With GGA-PBEsol, we obtain for CoPtB2 in Amm2 (on the lattice of CoNiB2) (remark: without LO-TO splitting) a maximum zone-center phonon frequency (no LO-TO splitting) of 852 1/cm.